Computed values

| formula | case | theory | remark | electron work function [eV] |
|---|---|---|---|---|
| SnSeTe | sheet | PBE | doubtful | 5.39 |